Computed values

According to RPBE, a Co_Si center in Ni1 Si1 (space group Pnma) (remark: not checked against measurements) has a relative formation energy of Co (most stable site = 0) under extreme Ni-rich conditions, at which a native defect forms at no energy cost of 0.68 eV, a relative formation energy of Co (most stable site = 0) under extreme Si-rich conditions, at which a native defect forms at no energy cost of 4.43 eV and an E_f − E_f,min for Co sites at mid-range chemical potentials of 2.56 eV. At the r2SCAN ΔSCF on r2SCAN+rVV10 geometries level, a C atom (in C2H2F3O2; bonded to 3 F and C) of reacted CF3COOH (turned into C2H2F3O2 (with H from the slab, on Si)) on (100)-oriented Si₀.₅Ge₀.₅ in the 2×1 dimer reconstruction with one chemisorbed H at every dimer atom (coverage 0.82 per nm²) (remark: not checked against measurements; one random arrangement of the alloy; other products may be lower) shows a C 1s core-electron binding energy shift (ΔCEBE) relative to C bound to 3 F and C in an isolated CF₃COOH molecule of -2.08 eV, a C 1s BE shift due to initial-state effects (ref. C bound to 3 F and C in CF₃COOH vapour) of -0.66 eV and a core-hole screening contribution to the C 1s binding energy shift with respect to C bound to 3 F and another C in gaseous CF₃COOH of -1.42 eV. At the HSE06 ΔSCF on r2SCAN geometries level, a nearest-neighbor P_N–Gaᵢ pair in Ga1 N1 (charge +3, atom: P with 5 Ga at 2.24 to 2.42 Å, part of the defect) (remark: such values missed their lab check, which had only other elements) shows a P 2p core-level binding energy shift relative to substitutional P on the Ga site in charge state +2 of -4.44 eV. At the r2SCAN+rVV10//rev-vdW-DF2 level, the reaction Ni(CH2CHCH2)Cp(g) + 13/5 Al(C2H5)3(g) → NiAl(s) + 8/5 Al(C2H5)2Cp(g) + 23/5 C2H4(g) + 33/10 H2(g) (remark: this method missed its lab check, putting depositions too far uphill) shows a reaction energy without zero-point or thermal corrections of 2.57 eV, a free energy of reaction, ΔG_r, at 200 °C and a partial pressure of 1 bar for each gas of -1.70 eV, a free energy of reaction, ΔG_r, at 300 °C and a partial pressure of 1 bar for each gas of -2.43 eV and a free energy of reaction, ΔG_r, at 400 °C and a partial pressure of 1 bar for each gas of -3.15 eV. At the r2SCAN with HSE06 band edges level, a Mgᵢ center in α-Si₃N₄ (in the growth that favours it most, with chemical potentials relative to the elements of -1 eV for Mg) (remark: a lower state may be missing; not checked against measurements) shows a formation energy at the VBM for charge state +2 of -3.76 eV, a formation energy at the VBM for charge state +1 of 0.90 eV, a formation energy at the VBM for charge state 0 of 5.27 eV and a defect formation energy at mid-gap of 2.37 eV. According to r2SCAN+rVV10, the reaction Hf(NO3)4 → Hf(NO3)3* + NO3* on amorphous Al₂O₃ with 7.2×10¹⁴ OH/cm² (1.11 nm² cell) (remark: this method missed its lab check on barriers; a lower path may exist; includes a surface proton's move; one patch of a glass that a learned potential made; other bonds change too; the slab has a lower form) has a transition-state energy relative to the adsorbed state of 1.80 eV. At the r2SCAN-D4/SMD//B3LYP-D4 level, the aqueous cleavage of the Si-N bond of Si(OH)2-NH in the ring Si(OH)2NH(SiH2NH) (a cluster model of silicon nitride) by HF with H3O⁺ (3 further explicit waters, etchant at 1 mol/L, its parts already together, associative path) (remark: this method missed its lab check; ωB97M-V's Si-N barriers are far below those from measured etch rates) shows a Gibbs free energy of activation ΔG‡ at 25 °C for the greatest climb from the reactants or any previously reached minimum (whether or not on the path) of 9.3 kJ mol⁻¹ and a log10(k_Eyring/s⁻¹) per bond at 25 °C with 1 mol/L pre-associated etchant of 11.2. At the r2SCAN level, a nearest-neighbor Sn_Hf–Fᵢ pair in monoclinic HfO₂ (charge -1) shows a Q_O (Bader, single atom at r = 3.1 Å from the defect centre) of -1.30 e, a Q_O (Bader, single atom at r = 3.3 Å from the defect centre) of -1.28 e, a Q_O (Bader, single atom at r = 3.4 Å from the defect centre) of -1.36 e, an average Bader charge of 2 O atoms 3.6 Å from the defect center of -1.31 e, a Q_Hf (Bader, single atom at r = 3.9 Å from the defect centre) of 2.67 e and an average Bader charge of 2 O atoms 4.0 Å from the defect center of -1.29 e. At the one-shot HSE06 on r2SCAN+rVV10 orbitals and geometries level, a freestanding ZrO₂ membrane with (001) faces and 6 cation layers, derived from the polar oIII polymorph (Pca2_1) (polar axis c, with 1 NH3 taken up on each face per 27 Å² cell, faces named by its polarization as cut) (remark: not checked against measurements; the film left that phase as it relaxed, and what it became depends on the search; rough, as the bare film leaves this phase) shows a mean NH₃ uptake energy per molecule, relative to the adsorbate-free film (negative if downhill) of -1.145 eV. According to PBEsol at r2SCAN's lattice, a nearest-neighbor C_Si–Cuᵢ pair in alpha-quartz SiO₂ (space group P3₂21) (charge +1, C2 symmetry, local vibrational mode: the 3rd highest of 4, in a phonon gap) (remark: its lab check passed, but had no case like this; the structure may be metastable in r2SCAN) has a vibrational frequency in the harmonic approximation of 916 1/cm. According to HSE06, F on O's site in amorphous In-Ga-Zn oxide (In:Ga:Zn = 10:1:1) (at an O site originally bonded to In at 2.11 Å, In at 2.18 Å, In at 2.20 Å, In at 2.44 Å) (remark: a learned potential made the glass; not checked against measurements; one site in one model) has a ΔE_rxn of O vacancy filling (½F₂ reference, charge 0 → +1, E_F = E_C, negative when favored) of -4.92 eV and a ΔE_rxn of O vacancy filling (½F₂ reference, charge +2 → +1, E_F = E_C, negative when favored) of -4.31 eV. At the B2GP-PLYP-D3(BJ)//ωB97X-D3(BJ) level, the electron-induced loss of a singly charged chlorine cation from gas-phase TiCl₃(OSiH₃) leaving neutral TiCl₂(OSiH₃) and 2 free electrons (remark: not checked against measurements) shows a thermochemical reaction threshold ΔE(0 K) of 16.99 eV.